Compound, Symmetry, System, Method, Remark, Result
PtAl2, Fm-3m, "Bi migration by the vacancy mechanism, on Al's site, paired with a vacancy of Al", r2SCAN, this method missed its lab check, diffusion activation energy at constant vacancy concentration 0.53 eV
MgZnO2 (Pmc2₁) with 12.5% Al substitution for Mg (2.6×10²¹ cm⁻³), -, "ordered alloy, periodic array of neutral dopants, at the undoped r2SCAN lattice, no spin-orbit coupling", HSE06 on r2SCAN geometries, not checked against measurements, "v_doped/v_undoped (band velocity at the Fermi surface, supercell folding corrected) 1.05; spectral weight of the unfolded band at the Fermi surface 98 %; Al character of the band at the Fermi surface 1.7 %; pre-doping band weight on the replaced atom at E_F 1.1 %"
adsorbed manganese cluster of 6 atoms on clean InP(110), -, -, r2SCAN+rVV10, "this method missed its lab check; reactions weren't searched for, so a lower one may exist", energy of a surface-bond-breaking form relative to the ground-state intact form -1.59 eV
an adlayer of NH3 on Al/Ru-terminated RuAl(110), -, 1.01 nm² cell, rev-vdW-DF2, at best metastable in rev-vdW-DF2, "work function of the adsorbate-covered surface at 6.9 per nm² 2.53 eV; mean net charge per adsorbate from Bader analysis, coverage 6.9 per nm² -0.04 e"
low quartz (SiO2), -, "silicon-site phosphorus next to a hydrogen interstitial, net spin 0 μB at charge +2 and 1 μB at charge +1", HSE06, it has rearranged away from the named sites; one charge is never the lowest (negative U); the pair isn't bound at some charges; one vibration describes it poorly; such values missed their lab check, "Huang–Rhys factor for lattice relaxation after the charge-state change +1 → +2, evaluated in charge state +2 68; effective vibrational quantum ħΩ at charge +2 along the generalized coordinate Q between charge states +2 and +1 66 meV; effective vibrational quantum ħΩ at charge +1 along the generalized coordinate Q between charge states +2 and +1 39 meV"
a-In-Ga-O (cation ratio In:Ga = 1:5), -, "O atom (bonded to 1 In and 2 Ga; 3.66 Å from the defect) at interstitial H (charge +1; as a hydroxyl; nearest metals Ga at 2.3 Å, Ga at 2.5 Å, Ga at 2.7 Å, In at 2.9 Å and In at 3.1 Å)", r2SCAN, "not checked against measurements; a learned potential made the glass; without the cell's charged background, about 0.2 eV higher per unit of positive charge; with the core hole its sign may differ", "O 1s binding energy shift without final-state effects, relative to the O average in the defect-free film 0.26 eV; defect-induced initial-state shift in the O 1s binding energy of the same atom -0.03 eV"
clean Al(111) + 10.9 Cl/nm², -, "recoil ejection of AlCl2 from the surface, kick along the outward normal to the group AlCl2 as a whole, which has 2 Al-Cl bonds to the surface and whose Al lies 1.96 Å below the highest atom, 0.83 nm² cell at 0 K, one trajectory after a recoil of 3.154 eV, the departing fragment being the kicked atoms with any ligands that hung on them, less any that have broken away", r2SCAN molecular dynamics, -, force opposing the fragment's departure at 666.4 fs -0.29 eV/Å
an O vacancy near the interface of Hf0.5Zr0.5O2/SiO2 on Si(001), -, "0.1 Å into the amorphous Hf0.5Zr0.5O2 from interface 2, the first interface of SiO2 with Hf0.5Zr0.5O2, at a site bonded to 1 Si + 2 Zr", TASK, one site in one model; the defect moves or rebonds away from this site; includes a wider rearrangement of the stack; a lower state of another sort isn't counted; not converged with the cell's size; a lower structure may be missing; the same calculation in HSE06 missed its lab check, thermodynamic transition level ε(+2/0) relative to the Si valence band maximum 0.62 eV
adsorbate-free GaP(110), -, "etch step (*P)2(*PBr)GaBr → the surface without it + GaBr(g) (GaBr leaving; once the site has reacted with 1 Br2), 1.25 nm² cell", rev-vdW-DF2//r2SCAN+rVV10, not checked against measurements, ΔE_rxn including desorption of the products 2.39 eV; desorption energy of the gaseous reaction product 1.03 eV
hydroxylated wz-ZnO(0001) (5.6 μ-OH nm⁻²), -, "I atom (bonded to Zn of the surface; accepting an H bond from O; one of 2 alike) of reacted SiH2I2 (split into SiH2 (on O) and 2 × I (on Zn)), coverage 0.92 per nm²", r2SCAN+rVV10, the slab has an unscreened polarization field; other products may be lower, "adsorbate–substrate bond distance d(I–Zn) 2.62 Å; H-bond distance as acceptor, measured to the H on the donor O 2.86 Å; height above the topmost non-hydrogen atom of the adsorbate-free surface 1.3 Å"
diamond (110) face with all other surface sites capped by H atoms, -, "reaction Br* + H* → HBr(g) (recombinative desorption) at two bonded surface atoms (C-Br and C-H), 1.07 nm² cell", rev-vdW-DF2//r2SCAN+rVV10, not checked against measurements; the surface rearranged as it relaxed, "energy change of reaction, final state = separated products 2.43 eV"
"the aqueous conversion of [Fe(C2HO4)(H2O)4]⁺ (octahedral, quintet, ligand bound by 2 carboxyl O, protonated at carboxyl O) to [Fe(C2HO4)(H2O)5]⁺ (octahedral, quintet, ligand bound by 1 carboxyl O, protonated at carboxyl O)", -, "balanced by liquid water; ligand, in any protonation state: oxalate", r2SCAN-D4/SMD//B3LYP-D4 with no outer waters, not checked against measurements, change in standard Gibbs free energy at 25 °C 14.1 kJ/mol
aqueous reaction NH2OH + H16O2Si10 (SMILES O[Si]1(O)[SiH]2[SiH2][SiH]3[SiH2][SiH]([SiH2]2)[SiH2][SiH]1[SiH2]3) → H19NO3Si10 (SMILES NO[Si](O)(O)[SiH]1[SiH2][SiH]2[SiH2][SiH2][SiH2][SiH]([SiH2]2)[SiH2]1), -, "undissociated molecules at 1 mol/L in pure water, no explicit solvent", r2SCAN-D4/SMD//B3LYP-D4, checked against only a few measurements, free-energy change ΔG from reactants to products at 25 °C -62.7 kJ/mol
A-type La2O3, -, "lanthanum-site bismuth, net spin 0 μB at charge +2 and 1 μB at charge +1", HSE06, one charge is never the lowest (negative U); such values missed their lab check, "relaxation energy in charge state +2, from the equilibrium geometry of charge state +1 1.96 eV; relaxation energy in charge state +1, from the equilibrium geometry of charge state +2 1.50 eV"
splitting of surface-bound Al(CH3)2Cl into surface-bound Al(CH3)2 and Cl on the Al/Sc-terminated (111) face of Al3Sc already carrying 7.7 adsorbed bromine atoms per square nanometer, -, 1.16 nm² cell, harmonic transition-state theory on RPBE//rev-vdW-DF2, "the saddle has no imaginary mode on a rigid slab; any barrier to entering the layer is left out; the saddle is mainly another motion than the bond's breaking; may be too fast, as any rise to the separated fragments isn't counted", "log10 of the probability of reaction per impinging gas molecule at 300 °C, provided the layer does not block it -22.5"
dissociation of adsorbed Al(C2H5)3 into adsorbed Al(C2H5)2 and C2H5 on the Al-terminated Ni2Al3(10-11) surface, -, -, optB88-vdW//rev-vdW-DF2, "the same calculation in rev-vdW-DF2 missed its lab check; no saddle, as the path falls straight to the products; a reactant or product has no intact minimum", E_max(proposed path) − E(gas-phase reactant) -1.57 eV